DFT results

Within PBE, a substitutional Ag impurity at the Cu site (AgCu) in CuCr2Se4 (I41/amd, No. 141) (1 in 4) is found to have a density of states within about 0.4 eV of the Fermi energy of 0.344 states/eV per atom, a spin polarization ratio near the Fermi energy of 62.57 %, a net magnetic moment of the simulation cell (spin only) of 20.82 Bohr magnetons and a largest single-site spin moment (m_max) of 2.784 Bohr magnetons. Within PBE, CsRbPbSnCl6 (P2/m) (remark: doubtful: it includes the strain energy of another functional's geometry) is found to have an excess enthalpy over a mechanical mixture of P4/m Cs2PbSnCl6 and P4/m Rb2PbSnCl6 of 1.573 meV atom⁻¹. Within PBEsol, a rutile vanadium dioxide(100) slab (4.5 Å film) is found to have a density of states within about 0.2 eV of the Fermi energy of 0.395 states/eV per atom, a spin polarization ratio near the Fermi energy of 97.67 % and a largest single-site spin moment (m_max) of 0.764 Bohr magnetons. An atomically thin sheet of WMo2S3Se3 (Cm, No. 8) (2 layers) was studied in HSE06@PBE, where its calculated minimum direct band gap equals 2.073 eV. Within r2SCAN, a substitutional Si impurity at the Ga site (SiGa) (site 3 of 3) in ordered Ga1.5Al0.5AsBi (Pm, No. 6) (16.7% Si) is found to have a density of states within about 0.4 eV of the Fermi energy of 0.155 states/eV per atom. Within LDA, a substitutional I impurity at the Se site (ISe) in ordered Cd0.5Hg0.5Se0.25Te0.75 (P3m1, No. 156) (1 in 4) (remark: doubtful: the moment doesn't fit the electron count, so bands are partly filled on this k-mesh) is found to have a calculated ε(lowest unoccupied) − ε(highest occupied) of 0.000 eV. a HfMoSi(010) slab (Pnma, No. 62) (6.9 Å film) was studied in PBEsol, where its WF equals 4.0 eV. Y substituting for Ba in tetragonal BaO2 (I4/mmm) (1 in 8) was studied in PBEsol, where its calculated ε(lowest unoccupied) − ε(highest occupied) equals 0.970 eV. Within r2SCAN0, ordered Mg0.5Cd0.5SnO3 (R3, No. 146) is found to have a calculated band gap of 4.5 eV. CdZnTe2 (R3m) was studied in HSE06@PBE, where its calculated band gap equals 1.5 eV. Within r2SCAN, a pyrite-type ruthenium ditelluride(001) slab (9.6 Å film) is found to have an IP of 4.9 eV. Within PBE, Rb2PdBiAs (Amm2, No. 38) is found to have a hole effective mass (harmonic mean over directions) of 0.736 m₀. Within WC, a neutral Zn vacancy in spinel ZnGa2O4 (Fd-3m) (28-atom cell) is found to have a net magnetic moment of the simulation cell (spin only) of 2 Bohr magnetons and a largest single-site spin moment (m_max) of 0.446 Bohr magnetons. Within r2SCAN, ordered Zr0.25Ti0.75Si (Cmc21, No. 36) is found to have a density of states within about 0.4 eV of the Fermi energy of 0.362 states/eV per atom. A substitutional Cl impurity at the Se site (ClSe) (site 4 of 6) in HfTaSe3Te (Pm, No. 6) (1 in 12) was studied in r2SCAN+D3(BJ), where its density of states within about 0.4 eV of the Fermi energy equals 0.434 states/eV per atom. Within optB88-vdW, an IrCu2Al3(010) slab (Cmmm, No. 65) (6.3 Å film) (remark: doubtful: it includes the strain energy of another functional's geometry) is found to have a surface energy of 1.4 J/m^2. Within PBE, a CsInTe3(010) slab (P21/c, No. 14) (19.9 Å film) is found to have an IP of 4.3 eV. Within PBEsol, ordered ZnTe0.25S0.25Se0.5 (Pm, No. 6) is found to have a V/N of 23 Å³/atom. HfZrTiN3 (Imm2, No. 44) was studied in PBEsol, where its V/N equals 11 Å³/atom. A neutral Ga vacancy (VGa) (site 7 of 7) in ordered In0.125Ga0.875As (P1, No. 1) (32-atom cell, from the pure elements) was studied in PBE+rVV10L (remark: doubtful: it includes the strain energy of another functional's geometry), where its ΔE_f equals 2.5 eV. Within PBE, the (11-20) surface of MgInAlO4 (R3m) (8.2 Å film) is found to have an EA of 3.9 eV. Experiment gives ZnO (wurtzite, P63mc) a bulk modulus of 139 GPa. Within r2SCAN, B3 zinc oxide is found to have a compression modulus of 150 GPa. Within PBEsol, a CaZnF4(010) slab (Cmmm, No. 65) (7.1 Å film) is found to have an average nearest-neighbor distance ⟨d_NN⟩ of 2.055 Å, a z_max − z_min of the slab's atomic positions of 6.342 Å and a minimum distance between any two atoms of 1.970 Å. Within PBEsol, neutral antisite Co on the Hf sublattice (CoHf) in HfCo2 (Fd-3m, No. 227) (24-atom cell) is found to have a mean outward NN displacement Δr around the defect of -0.054 Å and a largest displacement of a host atom of 0.230 Å.